Calculated properties

| Formula | Symmetry | System | Method | Remark | Isotropic hyperfine interaction a_iso with platinum-195 [MHz] |
|---|---|---|---|---|---|
| wurtzite AlN | P6_3mc, No. 186 | point defect Pt_Al, charge 0, spin 3/2, about C3v symmetry, nucleus: Pt with 4 N at 2.09 to 2.10 Å, part of the defect and with the most spin | r2SCAN on HSE06 geometries | transition-metal guests' couplings missed their lab check; much of the isotropic part may be the PAW potential's error; the orbital term is left out, and may be large; in a test radical the isotropic part was over 25% off the all-electron value | -677 |
| diamond cubic Si | - | Pt_Si–Se_Si, charge 0, spin 1, about C3v symmetry, nucleus: Pt with 3 Si at 2.31 to 2.32 Å and 1 Se at 2.50 Å, part of the defect and with the most spin | r2SCAN on HSE06 geometries | transition-metal guests' couplings missed their lab check; the ground state is unsure; sensitive to the k-mesh; much of the isotropic part may be the PAW potential's error; rough, as it's sensitive to the k-mesh; the orbital term is left out, and may be large; in a test radical the isotropic part was over 25% off the all-electron value | -405 |
| 3C-SiC | F-43m | Pt on Si's site, 3C polytype, charge -1, spin 3/2, about Td symmetry, nucleus: Pt with 4 C at 2.07 Å, part of the defect and with the most spin | PBEsol on HSE06 geometries | transition-metal guests' couplings missed their lab check; much of the isotropic part may be the PAW potential's error; the orbital term is left out, and may be large | -192 |